Calculations on the reaction O-H* + BuCCH → O-(BuCCH·H)* (BuCCH = 1-hexyne) on methylated amorphous SiO2 (a model of SiOCH), with 2.8 Si-CH3 and 1.4 OH per nm² (1.45 nm² cell, gas at 10 Pa) with transition-state theory on ωB97M-V//r²SCAN+rVV10 (remark: r2SCAN+rVV10 missed its lab check on sticking probabilities; one patch of a glass that a learned potential made; the slab may have a lower form) yield a log10 of the site-normalised net rate (s⁻¹) at 150 °C, parallel reactions not considered of -17.9, a log10 of the site-normalised net rate (s⁻¹) at 250 °C, parallel reactions not considered of -14.7, a log10 of the site-normalised net rate (s⁻¹) at 350 °C, parallel reactions not considered of -12.5 and a log10 of the site-normalised net rate (s⁻¹) at 450 °C, parallel reactions not considered of -10.9.